DFT results

compound; symmetry; system; theory; result
Ag10PtAu; Fmmm; +3% biaxial strain in the (100) plane, other dimensions held; SOGGA; "average DOS within approximately ±0.4 eV of the Fermi level 0.290 states/eV per atom; elastic strain energy 25.20 meV/atom; average in-plane stress (tensile positive) 7.675 GPa"
Sr2Ni3AuZn4; Amm2; -; HSE; "average DOS within approximately ±0.4 eV of the Fermi level 0.369 states/eV per atom; max. Γ phonon freq. (computed cell) 202.5 cm-1"
tetragonal Ta3Mo2Rh; #123; -; HSE; average DOS within approximately ±0.4 eV of the Fermi level 0.462 states/eV per atom
Co2CuSn; P4/mmm; -; GGA-PBEsol; "average DOS within approximately ±0.4 eV of the Fermi level 1.123 states/eV per atom; spin polarization ratio near the Fermi energy -54.15 %; max. Γ phonon freq. (computed cell) 275.6 cm-1; maximum local spin moment 0.648 Bohr magnetons"
monoclinic YAl3Hf2N4; #8; -; HSEsol; average DOS within approximately ±0.4 eV of the Fermi level 0.252 states/eV per atom
monoclinic Sc6As2PSe3; #12; +2.4% uniaxial strain along [100]; GGA-PBEsol; "average DOS within approximately ±0.4 eV of the Fermi level 0.397 states/eV per atom; elastic strain energy 4.925 meV/atom; applied uniaxial stress (σ > 0 for tension) 3.397 GPa"
tetragonal YLuAgO2; #107; -; r2SCAN-L; average DOS within approximately ±0.4 eV of the Fermi level 0.189 states/eV per atom
WC-type MoC; -; -; LDA; average DOS within approximately ±0.4 eV of the Fermi level 0.225 states/eV per atom
orthorhombic Ti6HfNb2In3; #65; +2.4% biaxial strain in the (001) plane, other dimensions held; HSE12+SOC; "average DOS within approximately ±0.4 eV of the Fermi level 0.615 states/eV per atom; elastic strain energy 18.27 meV/atom; average in-plane stress (tensile positive) 6.226 GPa"
triclinic Ag8SnGe3; #1; -; GGA-PBEsol; "average DOS within approximately ±0.4 eV of the Fermi level 0.333 states/eV per atom; max. Γ phonon freq. (computed cell) 153.0 cm-1; mixing energy relative to Ag2Sn and Ag2Ge in the C2/m structure 0.708 meV/atom"
tetragonal Ta5NbRu2; #139; -; LDA; average DOS within approximately ±0.4 eV of the Fermi level 0.609 states/eV per atom
Mg2Hf5Zr3Zn2; Imm2; -; vdW-DF2; "average DOS within approximately ±0.4 eV of the Fermi level 0.925 states/eV per atom; mixing energy relative to MgZr4Zn and MgHf4Zn in the P4/mmm structure 3.825 meV/atom"
tetragonal TiRhIr2Al8; #123; -; optB88-vdW; average DOS within approximately ±0.4 eV of the Fermi level 0.493 states/eV per atom
WMo2Mn; Imm2; -; r2SCAN+rVV10; average DOS within approximately ±0.4 eV of the Fermi level 0.931 states/eV per atom
tetragonal Ag4CuAu3Bi4; #121; on the lattice of Ag4CuAu3Sb4; MS-B86bl; average DOS within approximately ±0.4 eV of the Fermi level 0.293 states/eV per atom
LaMn2Ge2N; Cmmm; -; LDA; "average DOS within approximately ±0.4 eV of the Fermi level 0.826 states/eV per atom; maximum local spin moment 1.712 Bohr magnetons"